First-principles data

compound; space group; theory; remark; alloy formation enthalpy from the Cm parent compounds SnSi8C and SnGe8C [meV per atom]
SnSi2Ge6C; Cm; BLYP; doubtful: it includes the strain energy of another functional's geometry; 19.03
SnSi7GeC; Cm; mBEEF; doubtful: it includes the strain energy of another functional's geometry; -9.763